First-principles data

With DFT-LDA, we obtain for Sc-substituted wurtzite AlN (37.5% cation-site substitution) (unstressed single-domain crystal, disorder represented by a single Al<sub>30</sub>Sc<sub>18</sub>N<sub>48</sub> quasirandom cell) a d33 of 47.1 pm/V, a d31 of -16.5 pm/V, a d15 of -2.4 pm/V and a piezoelectric strain coefficient d33,f of a laterally clamped film, along c of 18.22 pm/V.

With r2SCAN+rVV10, we obtain for Pca2₁ Hf<sub>0.5</sub>Zr<sub>0.5</sub>O<sub>2</sub> with an uncompensated oxygen-vacancy concentration of 3.12% of the O sublattice (at zero stress, single quasirandom Hf<sub>16</sub>Zr<sub>16</sub>O<sub>62</sub> supercell without domain walls, tensor axes: 1 long axis, 3 along P (P = 0 in fluorite)) (remark: not checked against measurements) a d33 of -3.9 pm/V, a d31 of -1.6 pm/V, a d32 of -2.3 pm/V, a d15 of -2.2 pm/V, a d24 of 7.3 pm/V and a piezoelectric strain coefficient d33,f of a laterally clamped film, along c of -5.22 pm/V.

Calculations on cation-deficient wurtzite ZnO with 4.17% of cation sites vacant to compensate Si on 4.17% of cation sites (unstressed single-domain crystal, disorder represented by a single Zn<sub>44</sub>Si<sub>2</sub>O<sub>48</sub> quasirandom cell) with GGA-PBEsol (remark: the same calculation in r2SCAN+rVV10 missed its lab check) yield a d33 of 11.7 pm/V, a d31 of -6.0 pm/V, a d15 of -13.5 pm/V and a piezoelectric strain coefficient d33,f of a laterally clamped film, along c of 6.04 pm/V.

Calculations on polar orthorhombic (Pca21) HfO<sub>2</sub> with Lu on 6.25% of the cation sites and compensating vacancies on 1.56% of the O sites (at zero stress, single quasirandom Hf<sub>30</sub>Lu<sub>2</sub>O<sub>63</sub> supercell without domain walls, tensor axes: 1 long axis, 3 along P (P = 0 in fluorite)) with r2SCAN meta-GGA (remark: not checked against measurements) yield a d33 of -1.4 pm/V, a d31 of -3.1 pm/V, a d32 of -1.8 pm/V, a d15 of -2.9 pm/V, a d24 of 6.6 pm/V and a piezoelectric strain coefficient d33,f of a laterally clamped film, along c of -2.88 pm/V.

With DFT-LDA, we obtain for wurtzite AlN with Be on 25% of the cation sites and Si on 25% of the cation sites (stress-free, one quasi-random Al24Be12Si12N48 cell, single domain) (remark: the same calculation in r2SCAN+rVV10 missed its lab check) a d33 of 4.1 pm/V, a d31 of -1.7 pm/V, a d15 of -1.9 pm/V and a piezoelectric strain coefficient d33,f of a laterally clamped film, along c of 3.25 pm/V.

With HSE06 hybrid DFT, we obtain for polar orthorhombic (Pca21) HfO<sub>2</sub> with Ca on 3.12% of the cation sites and compensating vacancies on 1.56% of the O sites (at zero stress, single quasirandom Hf<sub>31</sub>CaO<sub>63</sub> supercell without domain walls, tensor axes: 1 long axis, 3 along P (P = 0 in fluorite)) (remark: not checked against measurements) a d33 of -1.4 pm/V, a d31 of -3.4 pm/V, a d32 of -1.8 pm/V, a d15 of -3.3 pm/V, a d24 of 5.2 pm/V and a piezoelectric strain coefficient d33,f of a laterally clamped film, along c of -2.90 pm/V.

Calculations on wurtzite GaN with Zn on 12.5% of the cation sites and compensating vacancies on 4.17% of the N sites (stress-free, one quasi-random Ga42Zn6N46 cell, single domain) with GGA-PBEsol (remark: the same calculation in r2SCAN+rVV10 missed its lab check) yield a d33 of 3.2 pm/V, a d31 of -1.8 pm/V, a d15 of -3.9 pm/V and a piezoelectric strain coefficient d33,f of a laterally clamped film, along c of 2.29 pm/V.

With r2SCAN+rVV10, we obtain for Yb-substituted wurtzite AlN (33.3% cation-site substitution) (unstressed single-domain crystal, disorder represented by a single Al<sub>32</sub>Yb<sub>16</sub>N<sub>48</sub> quasirandom cell) (remark: this method missed its lab check) a d33 of 17.8 pm/V, a d31 of -7.3 pm/V, a d15 of -3.9 pm/V and a piezoelectric strain coefficient d33,f of a laterally clamped film, along c of 9.62 pm/V.

Calculations on Zn-substituted wurtzite BeO (8.33% cation-site substitution) (unstressed single-domain crystal, disorder represented by a single Be<sub>44</sub>Zn<sub>4</sub>O<sub>48</sub> quasirandom cell) with r2SCAN+rVV10 (remark: not checked against measurements) yield a d33 of 1.2 pm/V, a d31 of -0.6 pm/V, a d15 of -0.7 pm/V and a piezoelectric strain coefficient d33,f of a laterally clamped film, along c of 0.91 pm/V.

With DFT-LDA, we obtain for Mg-Si co-doped wurtzite AlN with 12.5% Mg and 12.5% Si on the cation sites (unstressed single-domain crystal, disorder represented by a single Al<sub>36</sub>Mg<sub>6</sub>Si<sub>6</sub>N<sub>48</sub> quasirandom cell) (remark: the same calculation in r2SCAN+rVV10 missed its lab check) a d33 of 6.5 pm/V, a d31 of -2.7 pm/V, a d15 of -3.4 pm/V and a piezoelectric strain coefficient d33,f of a laterally clamped film, along c of 4.77 pm/V.

With GGA-PBEsol, we obtain for wurtzite AlN with Mg on 4.17% of the cation sites and V on 2.08% of the cation sites (stress-free, one quasi-random Al45Mg2VN48 cell, single domain) (remark: the same calculation in r2SCAN+rVV10 missed its lab check) a d33 of 6.8 pm/V, a d31 of -2.7 pm/V, a d15 of -3.0 pm/V and a piezoelectric strain coefficient d33,f of a laterally clamped film, along c of 4.98 pm/V.

Calculations on cation-codoped polar orthorhombic Hf<sub>0.5</sub>Zr<sub>0.5</sub>O<sub>2</sub> containing Mg (3.12% of cation sites) and W (3.12% of cation sites) (at zero stress, single quasirandom Hf<sub>15</sub>Zr<sub>15</sub>MgWO<sub>64</sub> supercell without domain walls, tensor axes: 1 long axis, 3 along P (P = 0 in fluorite)) with DFT-LDA (remark: not checked against measurements) yield a d33 of -3.0 pm/V, a d31 of -2.0 pm/V, a d32 of -2.1 pm/V, a d15 of -2.3 pm/V, a d24 of 8.3 pm/V and a piezoelectric strain coefficient d33,f of a laterally clamped film, along c of -4.32 pm/V.